Q: What does DFT (LDA) give for a Br_{Se} center (site 6 of 6) in trigonal PtZrHfSe6 in P3m1, No. 156 (1 in 24)?
A: The theoretical ε(lowest unoccupied) − ε(highest occupied) is 0.000 eV.